First-principles data

crystal; space group; case; theory; remark; formation energy E_f of the most favorable swap defect between two different elements [eV]
LiBaP; #194; elements: metals; r2SCAN; another defect is cheaper; 2.42
Mn₃Fe₉Co; #1; -; r2SCAN; -; -0.26
Mg₂Sn₂SbP₃; #5; -; r2SCAN+rVV10; -; 0.82
CaGaP; #129; elements: metals; r2SCAN; -; 0.87